We ran r²SCAN on the (V<sub>N</sub> + Hf<sub>Si</sub>) complex in beta-Si<sub>3</sub>N<sub>4</sub> (minimum-energy configuration at every charge state) (remark: not checked against measurements) and found that its transition level above valence band (+1/0) is 1.53 eV, its pressure coefficient of the transition level's height above the valence band (+1/0) is 9 meV/GPa and its pressure coefficient of the transition level's depth below the conduction band (+1/0) is 6 meV/GPa.
We ran HSEsol on the (Mg<sub>Si</sub> + Be<sub>Si</sub>) complex in 4H-SiC (P6<sub>3</sub>mc) (minimum-energy configuration at every charge state) (remark: the spin is unsure; its two charges lie on unlike sites or axes; not checked against measurements) and found that its transition level above valence band (-1/-2) is 1.10 eV, its pressure coefficient of the transition level's height above the valence band (-1/-2) is 1 meV/GPa and its pressure coefficient of the transition level's depth below the conduction band (-1/-2) is 2 meV/GPa.
When freestanding monolayer 2H-WSe<sub>2</sub> with OH<sub>2</sub> at the Se site is calculated with r2SCAN+rVV10 with spin–orbit coupling (remark: the same atoms are lower as another defect; such values missed their lab check), the transition level above valence band (+1/0) is 0.04 eV, the transition level below conduction band (+1/0) is 1.38 eV and the transition level relative to the vacuum level (+1/0) is -5.05 eV.
When the Rh<sub>Sb</sub> defect in orthorhombic Sb<sub>2</sub>Se<sub>3</sub> (4c Wyckoff site, 5 Se neighbors, mean distance 2.84 Å) is calculated with r2SCAN+rVV10 with HSE06 band edges (remark: less sure for a partly filled d or f shell; a charge may not be stable), the transition level above valence band (0/-4) is 1.16 eV and the transition level below conduction band (0/-4) is 0.25 eV.
When the Be<sub>B</sub> defect in h-BN (P6<sub>3</sub>/mmc) (total spin moment of 1 μB in the 0 charge state and 0 μB in the -1 charge state) is calculated with r²SCAN (remark: this method missed its lab check), the transition level above valence band (0/-1) is 0.45 eV and the transition level below conduction band (0/-1) is 4.34 eV. Measurements on BN (cubic (zincblende), F-43m) find a defect level above the valence band of 0.23 eV (single crystal, for Be, acceptor, activation energy from electrical properties). Measurements on BN (zinc blende, F-43m) find a defect level above the valence band of 0.3 eV (for Be, acceptor, activation energy, electrical measurements).
When the Ir<sub>Sr</sub> defect in cubic SrTiO<sub>3</sub> is calculated with DD-RSH-CAM (remark: spin-orbit coupling matters here, and is left out; less sure for a partly filled d or f shell; a charge may not be stable), the transition level above valence band (+1/0) is 2.92 eV, the transition level below conduction band (+1/0) is 1.35 eV, the transition level above valence band (0/-1) is 2.98 eV and the transition level below conduction band (0/-1) is 1.29 eV.
When the Ni<sub>Hf</sub> defect in HfO<sub>2</sub> (P4<sub>2</sub>/nmc) is calculated with r2SCAN with HSE06 band edges (remark: less sure for a partly filled d or f shell; the host's gap may be too narrow; this method missed its lab check), the transition level above valence band (-2/-3) is 4.58 eV, the transition level below conduction band (-2/-3) is 1.79 eV, the transition level above valence band (-3/-4) is 5.00 eV and the transition level below conduction band (-3/-4) is 1.36 eV.
We ran r2SCAN with HSE06 band edges on the Pb<sub>Mg</sub> defect in ordered Mg<sub>0.5</sub>Zn<sub>0.5</sub>O (Pmc2<sub>1</sub>) (ordered alloy) (remark: spin-orbit coupling matters here, and is left out; the host's gap may be too narrow) and found that its transition level above valence band (+1/0) is 1.97 eV and its transition level below conduction band (+1/0) is 1.90 eV.
We ran r2SCAN+rVV10 on r2SCAN geometries on an extra Ti atom in amorphous HfAl2O5 (mean over cells' lowest sites) (remark: not checked against measurements; a learned potential made the glass) and found that its transition level above valence band (+4/+3) is 2.66 eV.
When the Mo<sub>i</sub> defect in bixbyite Sc<sub>2</sub>O<sub>3</sub> is calculated with HSE (remark: a lower state may be missing; less sure for a partly filled d or f shell; an unsure finite-size correction; the host's gap may be too narrow; this method missed its lab check), the transition level above valence band (+6/+5) is 0.81 eV and the transition level below conduction band (+6/+5) is 4.90 eV.
When the Ge<sub>Sb</sub> defect in stibnite Sb<sub>2</sub>S<sub>3</sub> (4c Wyckoff site, 5 S neighbors, mean distance 2.70 Å) is calculated with DD-RSH-CAM (remark: this method missed its lab check), the transition level above valence band (+1/-1) is 0.74 eV and the transition level below conduction band (+1/-1) is 1.07 eV.
When an Ag atom dissolved interstitially in amorphous TiO<sub>2</sub> (mean of per-cell minimum-energy sites) is calculated with r²SCAN (remark: not checked against measurements; a learned potential made the glass; charge or spin leaves the guest in some cells), the transition level above valence band (+2/+1) is 0.75 eV.
We ran rev-vdW-DF2 on the in-layer Ti interstitial in free-standing TiS<sub>3</sub> monolayer (remark: depends on the cell's size; a carrier spreads over the cell; the same atoms are lower as another defect; such values missed their lab check) and found that its transition level above valence band (+2/+1) is -0.51 eV, its transition level below conduction band (+2/+1) is 0.81 eV and its transition level relative to the vacuum level (+2/+1) is -6.09 eV.
When Au on Ga's site in CuAu-I ordered InGaAs2 (P-4m2) (net spin 0 μB at charge 0 and 1 μB at charge -1) is calculated with r²SCAN (remark: the spin is unsure; this method missed its lab check), the transition level above valence band (0/-1) is 0.22 eV and the transition level below conduction band (0/-1) is 0.08 eV.
When vanadium (V, which isn't a vacancy) on Mg's site in MgO (Fm-3m) (net spin 0 μB at charge +3 and 1 μB at charge +2) is calculated with DD-r2SCAN, the transition level above valence band (+3/+2) is 0.93 eV and the transition level below conduction band (+3/+2) is 7.69 eV.
We ran DD-RSH-CAM on the Ni<sub>i</sub> defect in WO<sub>3</sub> (P2<sub>1</sub>/c) (remark: a lower state may be missing; not converged with the cell's size; less sure for a partly filled d or f shell; a less sure level; this method missed its lab check) and found that its transition level above valence band (+2/0) is 2.99 eV and its transition level below conduction band (+2/0) is 0.87 eV.